DFT results

bare Si(100), with buckled dimers (p(2×2)), surface Si atom (bonded to 3 Si, and to Mo of the adsorbate; 0.3 Å below the adsorbate-free surface's top heavy atom) beside the adsorbed product of the step MoO2Cl2 → MoO2Cl* + Cl*, coverage 0.85 per nm²; r2SCAN+rVV10 (remark: the product may have lower forms); Si-Si bond length (min): 2.37 Å; longest Si-Si bond distance: 2.41 Å; silicon–molybdenum bond distance to the adsorbate: 2.50 Å
pristine (001) facet of C54-type TiSi2, surface Si atom (bonded to 2 Si and 4 Ti, and to C of the adsorbate; 0.1 Å above the adsorbate-free surface's top heavy atom; one of 2 alike) beside intact adsorbed hexafluorobutadiene, adsorbed at an areal density of 0.64/nm²; r2SCAN+rVV10 (remark: the thin slab distorts; the surface is metastable, as it has a lower form; at best metastable, as a reacted form is lower); Si-Si bond length (min): 2.54 Å; longest Si-Si bond distance: 2.58 Å; d_min(Si–Ti): 2.61 Å; longest Si–Ti bond length: 2.98 Å; silicon–carbon bond distance to the adsorbate: 1.99 Å